Calculated properties

According to DFT (r2SCAN), MnCo5Al4 (P4/mmm) has a formation energy from the elements of -0.45 eV/atom.
According to hybrid DFT (HSE06), CuInTeS (I212121, #24) has a hole Fermi surface complexity factor (HSE06) of 0.8, a HSE06 hole effective mass along the lightest direction of 0.26 m_e, a HSE06 hole effective mass along the heaviest direction of 0.78 m_e, a minimum vertical separation between the two highest valence bands near the VBM (HSE06) of 0.12 eV, an assured N_v*K* for holes (HSE06) of 0.8 and an assured valence-band density of states effective mass at the HSE06 level of 0.35 m_e.
According to DFT (r2SCAN), MoPt2-type VPt2 (Immm, #71) has a maximum on-site magnetic moment of 1.11 μ_B, a μ_0M of 0.00 T, a magnitude of the spin polarization at the Fermi level of 0.00 % and an energy by which FM order is favored over the best competing order of -53 meV per magnetic atom.
According to the study of a defect (r2SCAN, against HSE06's band edges), a substitutional Mn impurity at the C site in B4C (Cm, No. 8) has a defect formation energy for a midgap Fermi level, minimized over the allowed atomic chemical potentials of 3.66 eV.
According to DFT (r2SCAN), Sc2MgN (R-3m, #166) (ISPIN = 1) has an atomic volume of 17.7 A^3/atom.
At the r2SCAN+U level, K2MgNiF6 (P4/mmm) shows a crystal density of 3.57 g/cm^3 and a formation energy ΔE_cp relative to the most competing phases of 1 meV/atom.
According to r2SCAN+rVV10, the (010) InSbSe surface (Pm, #6) (remark: perhaps lowered by a distortion) has a surface formation energy of 0.70 J m-2.
At the DFT (r2SCAN) level, GdAg2 (I4/mmm, #139) shows a degree of elongation of the equilibrium particle shape of 1.16, an ECS flatness of 1, an area fraction of the dominant facet family in the Wulff shape of 34 %, an average surface energy of the equilibrium crystal shape of 1.08 J m-2, a formation energy ΔE_f for a 5 nm crystallite of -0.060 eV/atom and an equilibrium morphology sphericity of 0.93.
According to DFT (r2SCAN), ScTiNi2Sn2 (R3m) has a degree of elongation of the equilibrium particle shape of 1, an ECS flatness of 1.069, an area fraction of the dominant facet family in the Wulff shape of 23 %, an average surface energy of the equilibrium crystal shape of 1.63 J m-2, a formation energy ΔE_f for a 5 nm crystallite of -0.377 eV/atom and an equilibrium morphology sphericity of 0.96.
At the r2SCAN+rVV10 level, the (041) Hg2InBr surface (Cmcm, #63) shows a surface formation energy of 0.35 J m-2.
According to DFT (r2SCAN), Al2Hf5N3 (R-3m) has a shear modulus of 131 GPa and a Young modulus of 317 GPa.
At the r2SCAN+rVV10 level, Pb2BrClF2 (P4mm, #99) shows a magnetic moment of 0.00 μB per atom.
At the RPBE level, the (001) NdMnIrSi2 surface (P4/nmm, #129) (slab: large) shows an oxygen adsorption energy calculated with the RPBE functional of -1.161 eV.
According to DFT (r2SCAN), Ti47CrIn16 (Cm, #8) has a maximum on-site magnetic moment of 3.37 μ_B, a μ_0M of 0.02 T, a magnitude of the spin polarization at the Fermi level of 1 % and an energy by which FM order is favored over the best competing order of 177 meV per magnetic atom.
At the DFT (r2SCAN) level, Ge2Te3 (P-3, #147) shows a magnetic moment of 0.00 μB per atom.
According to r2SCAN+rVV10, Ba5Zn2 (C2/c) has a formation energy from the elements of -0.08 eV/atom.